Computed values

With rev-vdW-DF2, we obtain for the HCOO adsorbate on Ru(0001) precovered with ethylcyclopentadienyl at an areal density of 1.3 nm⁻² (surface cell area 1.59 nm²) a total net Bader charge summed over the adsorbate atoms of -0.64 e, a work function change upon adsorption, ΔΦ of -0.14 eV and a highest adsorbate normal-mode frequency (harmonic approximation) of 2926 cm^-1.
Calculations on H adatom on Mo(110) already carrying 10.7 O atoms/nm² (surface cell area 1.12 nm²) with rev-vdW-DF2 (remark: the layer rearranges into a lower form than its reference; the layer has a lower arrangement that the search missed) yield a total net Bader charge summed over the adsorbate atoms of -0.39 e, a work function change upon adsorption, ΔΦ of 0.07 eV and a highest adsorbate normal-mode frequency (harmonic approximation) of 1330 cm^-1.
Calculations on MoCl₅/α-quartz SiO₂(0001), geminal silanol density 9.7 nm⁻² (undissociated, 0.70 molecules/nm²) with r2SCAN+rVV10 yield a q_ads (Bader, net) of -0.04 e, a change in vacuum level on adsorption of 0.16 eV and an absolute value of the Hirshfeld magnetic moment on the adsorbate of 0.98 Bohr magnetons.
Calculations on GeCl₄ on the hydroxylated (0001) face of alpha-phase Al₂O₃ bearing 15.3 bridging OH nm⁻² (undissociated, 0.73 molecules/nm²) with r2SCAN+rVV10 yield a q_ads (Bader, net) of 0.02 e and a change in vacuum level on adsorption of 0.00 eV.